Computed values

TASK run on Ga_Al point defect close to the interface of amorphous Al2O3 on amorphous InGa3Zn2O8, 0.3 Å into the amorphous Al2O3 from interface 2, at a site bonded to 4 O (remark: one site in one model; one charge is only metastable; the glass itself may hold the carrier; the same calculation in HSE06 missed its lab check) finished: ε(+1/0) − E_VBM, a-InGa3Zn2O8 = -0.14 eV
TASK run on fluorine interstitial close to the amorphous HfO2/amorphous InGa3Zn2O8 interface, 5.4 Å into the amorphous InGa3Zn2O8 from interface 1, bonded to 1 Ga at charge +1, bonded to 2 Zn at charge -1 (remark: one site in one model; the glass itself may hold the carrier; includes a wider rearrangement of the stack; involves a charge at which the stack's own anions bond to each other; the defect moves or rebonds away from this site; the same calculation in HSE06 missed its lab check) finished: ε(+1/-1) − E_VBM, a-InGa3Zn2O8 = 0.61 eV